First-principles data

Formula & Space group & Case & Theory & Volume [Å³/atom] \\
\hline
Sn3Si5 & R3m, rhombohedral & at 4 GPa & MS1 & 24.2 \\
Na3AgCl3Br & Pm-3m, cubic & - & PBEsol & 22.2 \\
BaSrBiVO6 & R3 & - & PBEsol & 14.5 \\
NaBrCl2 & P6_3/mmc, hexagonal & - & PET-MAD-S 1.6 (machine-learned potential) & 29.7 \\